- Al$_{2}$Co$_{9}$Ga in Immm, #71: DFT (PBEsol) energy of mixing ΔE$_{mix}$ (reference states: Co$_{3}$Al and Co$_{3}$Ga, both in space group Fm$\bar{3}$m) -1.226 meV atom⁻¹, Voigt-Reuss-Hill Poisson ratio ν$_{VRH}$ 0.345, polycrystalline longitudinal sound velocity 6.046 km s⁻¹, v$_{t}$ (polycrystal) 2.938 km s⁻¹, elastic Debye temperature θ$_{D}$ 441.9 K